DFT results

According to r2SCAN on HSE06 geometries, a Co atom occupying a Sn lattice site (Co_Sn) in rutile tin dioxide [P4₂/mnm, No. 136] (charge 0, spin 1/2, about D2h symmetry, nucleus: Sn with 6 O at 2.06 to 2.07 Å, 5.74 Å from the atom with the most spin, mean of 8 alike) (remark: the isotropic part lacks core polarization) has an isotropic ¹¹⁹Sn hyperfine coupling constant A_iso of -0.92 MHz and an A_dip(¹¹⁹Sn) (A∥ = A_iso + 2A_dip) of -0.11 MHz.